Calculated properties

Within r²SCAN+U+rVV10 shifted to the HSE06 gap, cubic CrTlCs2I6 (Fm-3m) is found to have an α_dir(589 nm) of 35 per μm and a photovoltaic efficiency limit of a 0.5 μm film from direct optical transitions of 24.5 %.
Zr3N4 (Fd-3m) was studied in r²SCAN shifted to the HSE06 gap, where its α_dir(589 nm) equals 0.92 per μm and its photovoltaic efficiency limit of a 0.5 μm film from direct optical transitions equals 16.6 %.
cubic rubidium monosilicide (P-43n) was studied in r²SCAN shifted to the HSE06 gap, where its α_dir(589 nm) equals 3.6 per μm and its photovoltaic efficiency limit of a 0.5 μm film from direct optical transitions equals 23.7 %.
cubic BiNaFr2I6 (Fm-3m) was studied in r²SCAN shifted to the HSE06 gap + SOC, where its α_dir(589 nm) equals 0.00 per μm and its photovoltaic efficiency limit of a 0.5 μm film from direct optical transitions equals 14.4 %.
Within r²SCAN shifted to the HSE06 gap, LiDyRhSb (F-43m) is found to have an α_dir(589 nm) of 33 per μm and a photovoltaic efficiency limit of a 0.5 μm film from direct optical transitions of 23.9 %.
Within r²SCAN+U shifted to the HSE06 gap, Ba2UMoO6 (Fm-3m) is found to have an α_dir(589 nm) of 0.00 per μm and a photovoltaic efficiency limit of a 0.5 μm film from direct optical transitions of 9.6 %.
Within r²SCAN+rVV10 shifted to the HSE06 gap, rock-salt calcium polonide is found to have an α_dir(589 nm) of 0.00 per μm and a photovoltaic efficiency limit of a 0.5 μm film from direct optical transitions of 9.0 %.
Within r²SCAN+rVV10 shifted to the HSE06 gap, zinc-blende gallium(III) antimonide (F-43m) is found to have an α_dir(589 nm) of 14 per μm and a photovoltaic efficiency limit of a 0.5 μm film from direct optical transitions of 26.1 %.
Within r²SCAN+rVV10 shifted to the HSE06 gap, alpha-caesium lead chloride is found to have an α_dir(589 nm) of 0.00 per μm and a photovoltaic efficiency limit of a 0.5 μm film from direct optical transitions of 8.9 %.
half-Heusler IrTiSb was studied in r²SCAN shifted to the HSE06 gap, where its α_dir(589 nm) equals 0.00 per μm and its photovoltaic efficiency limit of a 0.5 μm film from direct optical transitions equals 7.1 %.
cubic trilithium antimonide was studied in r²SCAN shifted to the HSE06 gap, where its α_dir(589 nm) equals 0.00 per μm and its photovoltaic efficiency limit of a 0.5 μm film from direct optical transitions equals 1.1 %.
Within r²SCAN+rVV10 shifted to the HSE06 gap, Cs2CdSnI6 (Fm-3m) is found to have an α_dir(589 nm) of 21 per μm and a photovoltaic efficiency limit of a 0.5 μm film from direct optical transitions of 10.4 %.
Within r²SCAN+rVV10 shifted to the HSE06 gap, Ca3LaBi3 (P213) is found to have an α_dir(589 nm) of 40 per μm and a photovoltaic efficiency limit of a 0.5 μm film from direct optical transitions of 30.2 %.
cubic NpRa2NaO6 (Fm-3m) was studied in r²SCAN shifted to the HSE06 gap + SOC, where its α_dir(589 nm) equals 0.00 per μm and its photovoltaic efficiency limit of a 0.5 μm film from direct optical transitions equals 4.6 %.
cubic caesium silver bismuth iodide (Fm-3m) was studied in r²SCAN+rVV10 shifted to the HSE06 gap, where its α_dir(589 nm) equals 0.00 per μm and its photovoltaic efficiency limit of a 0.5 μm film from direct optical transitions equals 7.2 %.
Within r²SCAN+rVV10 shifted to the HSE06 gap, cubic Rb2FrSb (Fm-3m) is found to have an α_dir(589 nm) of 16 per μm and a photovoltaic efficiency limit of a 0.5 μm film from direct optical transitions of 28.4 %.
Within r²SCAN shifted to the HSE06 gap, Ba2ZnAmO6 (Fm-3m) is found to have an α_dir(589 nm) of 0.00 per μm and a photovoltaic efficiency limit of a 0.5 μm film from direct optical transitions of 7.7 %.
Within r²SCAN shifted to the HSE06 gap + SOC, cubic Pb2Rb2O3 (I213) is found to have an α_dir(589 nm) of 1.5 per μm and a photovoltaic efficiency limit of a 0.5 μm film from direct optical transitions of 21.0 %.
Within r²SCAN shifted to the HSE06 gap + SOC, cubic CuBiFr2Cl6 (Fm-3m) is found to have an α_dir(589 nm) of 0.00 per μm and a photovoltaic efficiency limit of a 0.5 μm film from direct optical transitions of 10.1 %.
cubic MnZn3Se4 (P-43m) was studied in r²SCAN shifted to the HSE06 gap, where its α_dir(589 nm) equals 0.00 per μm and its photovoltaic efficiency limit of a 0.5 μm film from direct optical transitions equals 12.5 %.
Within r²SCAN+rVV10 shifted to the HSE06 gap, cubic VRb3Se4 (I-43m) is found to have an α_dir(589 nm) of 0.00 per μm and a photovoltaic efficiency limit of a 0.5 μm film from direct optical transitions of 20.2 %.
Within r²SCAN+U+rVV10 shifted to the HSE06 gap, cubic caesium hexachloromolybdate(IV) (Fm-3m) is found to have an α_dir(589 nm) of 0.00 per μm and a photovoltaic efficiency limit of a 0.5 μm film from direct optical transitions of 15.5 %.
Within r²SCAN+rVV10 shifted to the HSE06 gap, cubic AuBaP (P213) is found to have an α_dir(589 nm) of 23 per μm and a photovoltaic efficiency limit of a 0.5 μm film from direct optical transitions of 27.2 %.
Within r²SCAN shifted to the HSE06 gap, cubic Ru6Ca4O19 (I23) is found to have an α_dir(589 nm) of 13 per μm and a photovoltaic efficiency limit of a 0.5 μm film from direct optical transitions of 26.9 %.
Sr2TiVO6 (C2/m) was studied in r²SCAN+U shifted to the HSE06 gap, where its α_dir(589 nm) equals 0.81 per μm and its photovoltaic efficiency limit of a 0.5 μm film from direct optical transitions equals 13.4 %.
Within r²SCAN shifted to the HSE06 gap, cubic AlIrRuTi (F-43m) is found to have an α_dir(589 nm) of 51 per μm and a photovoltaic efficiency limit of a 0.5 μm film from direct optical transitions of 28.4 %.
Ce2Np2N7 (Fd-3m) was studied in r²SCAN shifted to the HSE06 gap, where its α_dir(589 nm) equals 3.8 per μm and its photovoltaic efficiency limit of a 0.5 μm film from direct optical transitions equals 17.8 %.
Within r²SCAN shifted to the HSE06 gap, Ba2AlRuO6 (Fm-3m) is found to have an α_dir(589 nm) of 0.00 per μm and a photovoltaic efficiency limit of a 0.5 μm film from direct optical transitions of 9.3 %.
zinc-blende copper monochloride (F-43m) was studied in r²SCAN shifted to the HSE06 gap, where its α_dir(589 nm) equals 0.00 per μm and its photovoltaic efficiency limit of a 0.5 μm film from direct optical transitions equals 13.7 %.
Within r²SCAN+rVV10 shifted to the HSE06 gap, cubic BiAgFr2I6 (Fm-3m) is found to have an α_dir(589 nm) of 0.00 per μm and a photovoltaic efficiency limit of a 0.5 μm film from direct optical transitions of 7.5 %.
Within r²SCAN+U+rVV10 shifted to the HSE06 gap, Rb2WBr6 (C2/m) is found to have an α_dir(589 nm) of 7.3 per μm and a photovoltaic efficiency limit of a 0.5 μm film from direct optical transitions of 19.0 %.
Within r²SCAN+rVV10 shifted to the HSE06 gap, cubic ZrAg3NaTe4 (P-43m) is found to have an α_dir(589 nm) of 0.00 per μm and a photovoltaic efficiency limit of a 0.5 μm film from direct optical transitions of 5.7 %.